Calculated properties

## VRh18Zn10B8 (P4/mbm)
DFT (r2SCAN) results
remark: the magnetic order is undecided
net moment: 0.02 μB/atom

## CaGa2Te4 (I422)
r²SCAN+rVV10 results
density: 5.30 g/cm³
energy above competing phases: 40 meV/atom
cohesive energy: 3.40 eV/atom

## TaGaCa2O6 (P2_1/m, #11)
hybrid DFT (HSE06) results
calculated band gap: 5.19 eV

## CdCu2SiSe2S2 (C2, #5)
a search for surface states (r²SCAN) results
calculated reach of empty surface states into the gap: 0.00 eV
calculated reach of filled surface states into the gap: 0.00 eV
calculated part of the gap that surface states fill: 0.00 eV

## RuScP (P-62m, #189)
DFT (r2SCAN) results
bulk modulus: 186 GPa

## Ba5Ge2N6 (C2/c, #15), K_Ba
r²SCAN, against HSE06's band edges results
defect's donor level, below the conduction-band bottom: 1.54 eV
defect's deepest level, from the nearer band edge: 0.72 eV
dopant acceptor level above the valence-band top: 0.72 eV

## T′-La2CuO4 (I4/mmm)
r²SCAN+rVV10 results
bulk modulus: 144 GPa
expt.: La2CuO4 (orthorhombic, Cmce): bulk modulus = 150 GPa (powder, energy-dispersive synchrotron X-ray diffraction)

## Bi3Sc4Te (P6_3/mmc, #194)
r²SCAN+rVV10 results
energy of formation: -0.99 eV/atom

## AlZr40Si24 (Pm, #6), non-spin-polarized
DFT (r2SCAN) results
density: 5.77 g/cm³
cohesive energy: 6.13 eV/atom
states at Fermi level: 0.423 per eV per atom

## Pt15RuB16 (Cm, #8)
DFT (r2SCAN) results
volume: 11.6 Å³/atom

## MgCa2AsN (11-1) surface (P2_1/m, #11)
DFT (r2SCAN) results
ionization energy: 3.23 eV

## CaPt (R-3m)
r²SCAN+rVV10 results
bulk modulus: 41 GPa